Relaxed structures from a DFT study of interstitial Na at the Lomer edge dislocation in C (Fd-3m)

They can include metastable forms and reference structures, such as a clean host or a free molecule. Learned potentials proposed many of the starting structures, and made any amorphous part.

The defect in the dipole's cell (C560Na, charge -1), relaxed in r2SCAN:
561
Lattice="12.608 -12.6352 -1.2587 12.6073 12.6352 1.2585 0 0 10.0687" pbc="T T T"
C 12.628 -11.262 0.003
C 13.99 -10.377 0.001
C 11.494 -10.315 0.01
C 12.91 -7.663 0.001
C 15.441 -7.694 0.001
C 7.976 -7.567 0.001
C 10.439 -7.626 0.002
C 11.685 -6.755 0.001
C 14.183 -6.773 0.001
C 16.738 -6.794 0.002
C 6.722 -6.736 0
C 9.223 -6.739 0.001
C 5.483 -4.232 0
C 7.96 -4.231 0
C 10.39 -4.132 0
C 12.848 -4.073 0.002
C 15.377 -4.049 0.008
C 17.963 -4.031 0.035
C 20.611 -3.948 -0.018
C 6.722 -3.434 0
C 4.314 -3.305 0
C 9.129 -3.304 0
C 11.545 -3.19 0
C 14.036 -3.154 0.002
C 16.59 -3.117 0.012
C 22.03 -3.059 -0.013
C 19.2 -3.048 -0.012
C 5.926 -0.848 0
C 7.521 -0.848 0
C 1.008 -0.464 0.001
C 3.508 -0.543 0
C 9.942 -0.543 0
C 12.449 -0.471 0
C 14.971 -0.429 0
C 23.717 -0.401 0.005
C 17.542 -0.328 0.011
C 21.228 -0.249 -0.006
C 19.273 -2.088 1.231
C 20.952 -1.156 1.235
C 12.482 -12.152 1.26
C 14.072 -9.482 1.26
C 11.576 -9.429 1.262
C 12.873 -8.556 1.261
C 15.411 -8.604 1.26
C 10.408 -8.493 1.262
C 6.721 -5.901 1.259
C 9.22 -5.892 1.259
C 11.681 -5.874 1.26
C 14.178 -5.868 1.262
C 16.731 -5.876 1.271
C 19.314 -5.851 1.26
C 5.469 -5.068 1.259
C 7.973 -5.066 1.259
C 10.43 -5.002 1.259
C 12.897 -4.968 1.26
C 15.423 -4.959 1.264
C 17.993 -4.944 1.273
C 6.722 -2.625 1.259
C 4.381 -2.438 1.259
C 9.064 -2.438 1.259
C 11.457 -2.296 1.259
C 13.959 -2.256 1.26
C 16.545 -2.197 1.262
C 22.096 -2.173 1.251
C 5.639 -1.675 1.259
C 7.807 -1.675 1.259
C 3.323 -1.432 1.259
C 10.124 -1.432 1.259
C 12.592 -1.359 1.259
C 15.119 -1.314 1.26
C 23.552 -1.292 1.259
C 17.74 -1.201 1.261
C 5.173 1.19 1.259
C 8.273 1.192 1.258
C 2.545 1.314 1.259
C 10.905 1.314 1.259
C 13.438 1.363 1.259
C 15.914 1.431 1.26
C 22.785 1.47 1.271
C 18.247 1.672 1.264
C 20.439 1.69 1.269
C 6.722 2.076 1.258
C 3.979 2.185 1.259
C 9.465 2.189 1.258
C 12.067 2.258 1.259
C 14.579 2.298 1.259
C 16.982 2.435 1.261
C 21.699 2.457 1.267
C 19.337 2.626 1.261
C 5.421 4.902 1.259
C 8.012 4.91 1.258
C 10.601 4.954 1.258
C 13.141 4.971 1.258
C 15.616 5.002 1.259
C 18.076 5.065 1.259
C 6.713 5.847 1.258
C 9.293 5.864 1.257
C 11.86 5.87 1.258
C 14.365 5.877 1.258
C 16.829 5.892 1.259
C 15.659 8.502 1.259
C 10.644 8.614 1.258
C 13.196 8.567 1.26
C 14.506 9.447 1.259
C 12.01 9.497 1.258
C 12.621 -11.266 2.517
C 13.987 -10.378 2.517
C 11.485 -10.324 2.517
C 12.911 -7.662 2.518
C 15.44 -7.695 2.52
C 7.976 -7.566 2.517
C 10.439 -7.625 2.517
C 11.686 -6.755 2.517
C 14.183 -6.773 2.519
C 16.736 -6.795 2.521
C 6.722 -6.735 2.517
C 9.223 -6.738 2.517
C 5.482 -4.232 2.517
C 7.961 -4.231 2.517
C 10.393 -4.131 2.517
C 12.856 -4.071 2.518
C 15.395 -4.04 2.519
C 17.994 -3.984 2.517
C 20.631 -3.958 2.51
C 6.721 -3.433 2.517
C 4.312 -3.305 2.517
C 9.131 -3.304 2.517
C 11.55 -3.189 2.517
C 14.05 -3.15 2.518
C 16.627 -3.097 2.519
C 22.014 -3.076 2.512
C 19.31 -2.993 2.508
C 5.924 -0.848 2.517
C 7.521 -0.847 2.517
C 0.995 -0.467 2.518
C 3.502 -0.544 2.517
C 9.944 -0.544 2.517
C 12.455 -0.471 2.517
C 14.987 -0.426 2.518
C 23.682 -0.413 2.518
C 17.596 -0.319 2.518
C 21.077 -0.303 2.512
C 5.004 0.312 2.517
C 8.442 0.314 2.517
C 2.401 0.428 2.518
C 11.046 0.429 2.517
C 13.579 0.475 2.517
C 16.095 0.543 2.518
C 22.588 0.567 2.52
C 18.535 0.838 2.517
C 20.147 0.848 2.517
C 6.721 3.001 2.517
C 4.044 3.088 2.518
C 9.398 3.094 2.517
C 11.982 3.154 2.517
C 14.49 3.192 2.517
C 16.917 3.301 2.518
C 21.753 3.315 2.521
C 19.332 3.433 2.519
C 5.407 3.97 2.518
C 8.032 3.976 2.517
C 10.635 4.041 2.517
C 13.182 4.074 2.517
C 15.652 4.131 2.517
C 18.089 4.229 2.518
C 20.574 4.234 2.519
C 16.829 6.74 2.517
C 9.291 6.795 2.513
C 11.861 6.778 2.517
C 14.367 6.76 2.517
C 15.619 7.632 2.517
C 8.002 7.748 2.508
C 10.606 7.699 2.515
C 13.147 7.67 2.517
C 14.595 10.34 2.518
C 12.092 10.39 2.518
C 13.464 11.281 2.518
C 12.482 -12.152 3.774
C 14.071 -9.484 3.775
C 11.575 -9.429 3.771
C 12.872 -8.558 3.773
C 15.408 -8.607 3.775
C 10.407 -8.494 3.772
C 6.721 -5.901 3.775
C 9.221 -5.892 3.775
C 11.682 -5.873 3.775
C 14.182 -5.866 3.775
C 16.739 -5.862 3.775
C 19.321 -5.844 3.775
C 5.469 -5.068 3.776
C 7.973 -5.066 3.775
C 10.431 -5.001 3.775
C 12.9 -4.967 3.775
C 15.431 -4.952 3.776
C 18.018 -4.909 3.775
C 6.722 -2.625 3.776
C 4.379 -2.439 3.776
C 9.065 -2.437 3.776
C 11.46 -2.296 3.775
C 13.966 -2.254 3.775
C 16.566 -2.191 3.775
C 22.084 -2.177 3.775
C 19.307 -2.076 3.775
C 5.638 -1.675 3.776
C 7.807 -1.675 3.776
C 3.32 -1.433 3.776
C 10.125 -1.432 3.775
C 12.596 -1.359 3.775
C 15.128 -1.311 3.775
C 23.535 -1.299 3.775
C 17.763 -1.196 3.775
C 20.906 -1.176 3.775
C 5.172 1.19 3.776
C 8.274 1.192 3.776
C 2.542 1.312 3.775
C 10.906 1.314 3.776
C 13.44 1.363 3.775
C 15.917 1.432 3.775
C 22.759 1.448 3.775
C 18.249 1.667 3.775
C 20.426 1.675 3.775
C 6.722 2.076 3.776
C 3.978 2.184 3.776
C 9.465 2.189 3.775
C 12.067 2.258 3.775
C 14.579 2.299 3.775
C 16.985 2.432 3.775
C 21.687 2.445 3.775
C 19.334 2.621 3.775
C 5.422 4.902 3.777
C 8.013 4.91 3.776
C 10.601 4.954 3.775
C 13.141 4.971 3.775
C 15.615 5.002 3.776
C 18.076 5.065 3.776
C 6.716 5.849 3.776
C 9.293 5.864 3.774
C 11.86 5.869 3.775
C 14.365 5.876 3.776
C 16.829 5.892 3.776
C 15.655 8.502 3.776
C 10.64 8.61 3.774
C 13.189 8.567 3.776
C 14.499 9.446 3.776
C 11.995 9.493 3.775
C 12.628 -11.262 5.031
C 13.989 -10.378 5.032
C 11.493 -10.315 5.024
C 12.909 -7.664 5.032
C 15.44 -7.696 5.03
C 7.976 -7.567 5.033
C 10.439 -7.626 5.032
C 11.685 -6.756 5.033
C 14.183 -6.774 5.032
C 16.736 -6.796 5.029
C 6.722 -6.736 5.033
C 9.223 -6.739 5.033
C 5.482 -4.232 5.034
C 7.961 -4.231 5.034
C 10.393 -4.132 5.034
C 12.856 -4.071 5.033
C 15.395 -4.041 5.032
C 17.994 -3.984 5.034
C 20.631 -3.958 5.041
C 6.721 -3.433 5.034
C 4.312 -3.305 5.034
C 9.131 -3.304 5.034
C 11.55 -3.19 5.034
C 14.05 -3.151 5.033
C 16.627 -3.097 5.032
C 22.014 -3.076 5.038
C 19.31 -2.993 5.043
C 5.924 -0.848 5.034
C 7.521 -0.847 5.034
C 0.995 -0.467 5.033
C 3.502 -0.545 5.034
C 9.944 -0.544 5.034
C 12.455 -0.471 5.034
C 14.987 -0.426 5.033
C 23.682 -0.413 5.033
C 17.596 -0.319 5.033
C 21.077 -0.303 5.039
C 5.004 0.312 5.034
C 8.442 0.314 5.034
C 2.401 0.428 5.034
C 11.046 0.429 5.034
C 13.579 0.475 5.033
C 16.095 0.543 5.033
C 22.588 0.567 5.031
C 18.535 0.838 5.033
C 20.146 0.848 5.033
C 6.721 3 5.034
C 4.043 3.087 5.034
C 9.399 3.094 5.034
C 11.982 3.154 5.034
C 14.49 3.191 5.034
C 16.917 3.301 5.033
C 21.752 3.315 5.03
C 19.332 3.433 5.032
C 5.407 3.969 5.034
C 8.032 3.976 5.034
C 10.635 4.041 5.034
C 13.182 4.074 5.034
C 15.652 4.131 5.033
C 18.089 4.229 5.033
C 20.573 4.234 5.032
C 16.829 6.74 5.034
C 9.293 6.793 5.034
C 11.86 6.778 5.034
C 14.366 6.76 5.034
C 15.618 7.632 5.034
C 8.008 7.743 5.034
C 10.605 7.698 5.034
C 13.145 7.67 5.034
C 14.59 10.339 5.034
C 12.082 10.387 5.034
C 13.457 11.28 5.034
C 12.493 -12.151 6.29
C 14.072 -9.483 6.292
C 11.575 -9.43 6.29
C 12.872 -8.558 6.291
C 15.41 -8.605 6.291
C 10.409 -8.492 6.29
C 6.721 -5.901 6.292
C 9.22 -5.893 6.292
C 11.681 -5.875 6.291
C 14.178 -5.869 6.289
C 16.731 -5.877 6.28
C 19.314 -5.851 6.291
C 5.469 -5.068 6.292
C 7.973 -5.067 6.292
C 10.43 -5.002 6.292
C 12.897 -4.969 6.291
C 15.423 -4.959 6.287
C 17.993 -4.944 6.278
C 6.722 -2.625 6.292
C 4.381 -2.439 6.292
C 9.064 -2.438 6.292
C 11.457 -2.297 6.292
C 13.959 -2.256 6.291
C 16.545 -2.197 6.289
C 22.096 -2.173 6.299
C 19.273 -2.088 6.32
C 5.639 -1.675 6.292
C 7.807 -1.675 6.292
C 3.323 -1.432 6.292
C 10.124 -1.432 6.292
C 12.592 -1.359 6.291
C 15.119 -1.314 6.29
C 23.552 -1.292 6.292
C 17.74 -1.201 6.29
C 20.952 -1.157 6.315
C 5.173 1.19 6.292
C 8.273 1.192 6.293
C 2.545 1.313 6.292
C 10.905 1.314 6.292
C 13.438 1.363 6.292
C 15.914 1.431 6.291
C 22.785 1.47 6.28
C 18.247 1.672 6.286
C 20.439 1.69 6.282
C 6.723 2.076 6.292
C 3.979 2.184 6.292
C 9.465 2.189 6.292
C 12.067 2.258 6.292
C 14.579 2.298 6.292
C 16.982 2.435 6.29
C 21.699 2.456 6.284
C 19.337 2.626 6.29
C 5.421 4.902 6.291
C 8.013 4.91 6.292
C 10.601 4.954 6.293
C 13.141 4.971 6.293
C 15.616 5.001 6.292
C 18.076 5.065 6.292
C 6.716 5.849 6.292
C 9.293 5.864 6.294
C 11.86 5.869 6.293
C 14.365 5.876 6.292
C 16.829 5.892 6.292
C 15.655 8.502 6.292
C 10.64 8.61 6.294
C 13.189 8.567 6.292
C 14.499 9.446 6.292
C 11.995 9.493 6.293
C 15.441 -7.694 7.55
C 16.738 -6.794 7.548
C 12.848 -4.073 7.549
C 15.377 -4.049 7.543
C 17.963 -4.032 7.516
C 14.036 -3.154 7.549
C 16.59 -3.118 7.539
C 23.717 -0.401 7.545
C 17.542 -0.328 7.54
C 13.575 0.474 7.55
C 16.086 0.537 7.55
C 22.627 0.599 7.522
C 18.503 0.856 7.529
C 20.217 0.89 7.523
C 21.755 3.318 7.548
C 19.333 3.435 7.549
C 20.575 4.235 7.55
C 12.628 -11.263 7.551
C 13.99 -10.377 7.551
C 11.491 -10.319 7.551
C 12.91 -7.664 7.551
C 7.977 -7.567 7.551
C 10.439 -7.626 7.551
C 11.685 -6.756 7.551
C 14.183 -6.774 7.55
C 6.722 -6.736 7.551
C 9.223 -6.739 7.551
C 5.483 -4.232 7.551
C 7.96 -4.232 7.551
C 10.391 -4.132 7.551
C 20.612 -3.948 7.569
C 6.722 -3.434 7.551
C 4.314 -3.305 7.551
C 9.129 -3.304 7.551
C 11.545 -3.191 7.55
C 22.03 -3.06 7.564
C 19.2 -3.048 7.562
C 5.926 -0.848 7.551
C 7.521 -0.848 7.551
C 1.008 -0.464 7.55
C 3.507 -0.543 7.551
C 9.942 -0.543 7.551
C 12.449 -0.471 7.551
C 14.971 -0.429 7.551
C 21.228 -0.249 7.557
C 5.005 0.312 7.551
C 8.442 0.313 7.551
C 2.406 0.428 7.55
C 11.045 0.428 7.551
C 6.721 3 7.551
C 4.044 3.088 7.55
C 9.399 3.094 7.551
C 11.983 3.153 7.551
C 14.49 3.191 7.551
C 16.917 3.301 7.55
C 5.407 3.97 7.55
C 8.032 3.976 7.551
C 10.635 4.04 7.551
C 13.182 4.073 7.551
C 15.652 4.131 7.551
C 18.089 4.229 7.55
C 16.829 6.739 7.551
C 9.291 6.795 7.555
C 11.861 6.778 7.551
C 14.367 6.759 7.551
C 15.619 7.631 7.551
C 8.002 7.748 7.56
C 10.606 7.699 7.554
C 13.147 7.67 7.551
C 14.595 10.34 7.55
C 12.092 10.39 7.55
C 13.464 11.281 7.55
C 12.493 -12.151 8.812
C 14.072 -9.482 8.81
C 11.575 -9.43 8.812
C 12.873 -8.558 8.811
C 15.411 -8.604 8.81
C 10.409 -8.492 8.812
C 6.721 -5.901 8.81
C 9.22 -5.893 8.81
C 11.681 -5.874 8.81
C 14.178 -5.867 8.81
C 16.735 -5.87 8.81
C 19.313 -5.853 8.81
C 5.47 -5.068 8.81
C 7.973 -5.067 8.81
C 10.43 -5.002 8.81
C 12.896 -4.968 8.81
C 15.424 -4.957 8.81
C 18.001 -4.935 8.81
C 6.723 -2.625 8.81
C 4.385 -2.439 8.81
C 9.062 -2.438 8.81
C 11.449 -2.297 8.81
C 13.932 -2.256 8.81
C 18.873 -2.338 8.81
C 16.459 -2.216 8.81
C 22.214 -2.134 8.81
C 5.641 -1.676 8.81
C 7.806 -1.675 8.81
C 3.33 -1.433 8.81
C 10.12 -1.432 8.81
C 12.582 -1.362 8.81
C 15.08 -1.322 8.81
C 17.622 -1.317 8.81
C 23.613 -1.307 8.81
C 21.298 -1.033 8.81
Na 19.436 -0.484 8.81
C 5.173 1.19 8.81
C 8.273 1.192 8.81
C 2.546 1.314 8.81
C 10.905 1.313 8.81
C 13.438 1.362 8.81
C 15.915 1.429 8.81
C 22.78 1.467 8.81
C 18.248 1.676 8.81
C 20.443 1.704 8.81
C 6.722 2.076 8.81
C 3.979 2.184 8.81
C 9.465 2.189 8.81
C 12.067 2.258 8.81
C 14.579 2.297 8.81
C 16.981 2.435 8.81
C 21.703 2.461 8.81
C 19.337 2.629 8.81
C 5.421 4.901 8.809
C 8.012 4.91 8.81
C 10.601 4.954 8.81
C 13.141 4.971 8.81
C 15.616 5.001 8.81
C 18.077 5.064 8.81
C 6.713 5.847 8.81
C 9.293 5.864 8.811
C 11.86 5.869 8.81
C 14.366 5.876 8.81
C 16.829 5.892 8.81
C 15.659 8.502 8.809
C 10.644 8.614 8.81
C 13.196 8.567 8.808
C 14.506 9.447 8.809
C 12.01 9.497 8.81
C 5.005 0.312 10.069
C 8.442 0.314 10.069
C 2.406 0.429 10.069
C 11.045 0.428 10.069
C 13.575 0.474 10.07
C 16.086 0.537 10.07
C 22.627 0.599 10.097
C 18.503 0.856 10.09
C 20.217 0.89 10.096
C 6.721 3 10.068
C 4.044 3.089 10.069
C 9.398 3.094 10.068
C 11.983 3.153 10.068
C 14.49 3.191 10.069
C 16.917 3.301 10.069
C 21.755 3.318 10.072
C 19.333 3.435 10.07
C 5.406 3.97 10.068
C 8.031 3.976 10.068
C 10.635 4.04 10.068
C 13.183 4.073 10.068
C 15.652 4.131 10.069
C 18.089 4.229 10.069
C 20.575 4.235 10.07
C 16.83 6.739 10.068
C 9.291 6.795 10.068
C 11.861 6.779 10.068
C 14.367 6.76 10.068
C 15.619 7.632 10.068
C 8.001 7.745 10.068
C 10.606 7.701 10.068
C 13.148 7.671 10.068
C 14.609 10.341 10.068
C 12.14 10.397 10.068
C 13.485 11.28 10.068
